First-principles data

When diffusion of the N vacancy along the Σ5 (310)[001] symmetric tilt grain boundary in rock-salt TiN is calculated with GGA-PBEsol (remark: not checked against measurements), the ΔE_m ([001]) is 2.55 eV, the ΔE_m ([1-30]) is 2.41 eV, the minimum migration barrier over directions, relative to the bulk value is -1.30 eV and the migration barrier in the easiest direction minus the bulk's, plus the segregation energy is -1.67 eV.

When Li migration by the vacancy mechanism in Ti2CN (I41/amd) (an ordered alloy, on Ti's site, paired with a vacancy of Ti) is calculated with optB86b-vdW on r2SCAN geometries (remark: not checked against measurements; activation energies built on it missed their lab check), the migration barrier in all three dimensions is 3.77 eV and the highest saddle-point energy for solute jumps, relative to the most stable solute–vacancy pair is 1.80 eV.

When Au migration by the vacancy mechanism in Ta2AlC (P63/mmc) (on Al's site, paired with a vacancy of Al) is calculated with RPBE on r2SCAN geometries (remark: not checked against measurements; activation energies built on it missed their lab check), the E_m in the (001) plane is 0.61 eV and the highest saddle-point energy for solute jumps, relative to the most stable solute–vacancy pair is 0.44 eV.

When Mn diffusing by the vacancy mechanism in Al3Nb (I4/mmm) (substituting for Al, as a complex with a vacant Al site) is calculated with RPBE on r2SCAN geometries (remark: not checked against measurements; activation energies built on it missed their lab check), the E_m in the (001) plane is 1.14 eV, the upper limit on the migration energy for diffusion in all three dimensions is 1.35 eV and the highest saddle-point energy for solute jumps, relative to the most stable solute–vacancy pair is 1.14 eV.

We ran PBEsol on r2SCAN geometries on Ti migration by the interstitial mechanism in Ta4N5 (I4/m) (remark: not checked against measurements) and found that its migration barrier E_m (∥ [001]) is 5.43 eV, its upper limit on the migration energy for diffusion in all three dimensions is 5.69 eV and its solution energy at the highest saddle point, relative to bulk Ti is 3.96 eV.

When diffusion of the pair of substitutional Ti and a vacancy on Si sites along the (112)[1-10] symmetric tilt grain boundary in C11b WSi2 is calculated with r²SCAN (remark: not checked against measurements), the ΔE_m ([11-1]) is 4.43 eV.

When Nb diffusing by the vacancy mechanism in AlNi (Pm-3m) (substituting for Ni, as a complex with a vacant Ni site) is calculated with PBEsol on r2SCAN geometries (remark: not checked against measurements; an upper bound; activation energies built on it missed their lab check), the migration barrier in all three dimensions is 2.67 eV and the highest saddle-point energy for solute jumps, relative to the most stable solute–vacancy pair is 1.58 eV.

We ran r²SCAN on Ni diffusing by the vacancy mechanism in Hf (P63/mmc) (substituting for Hf, as a complex with a vacant Hf site) (remark: not checked against measurements) and found that its E_m in the (001) plane is 0.74 eV, its upper limit on the migration energy for diffusion in all three dimensions is 0.85 eV, its highest saddle-point energy for solute jumps, relative to the most stable solute–vacancy pair is 0.74 eV and its solute–vacancy binding enthalpy at 0 K (positive when the pair is bound) is 0.12 eV.